[GFN1-xTB (tight binding)] SnSi2 in I4/mmm, No. 139, under 3 GPa: H − H(Imma) = 22.92 meV atom⁻¹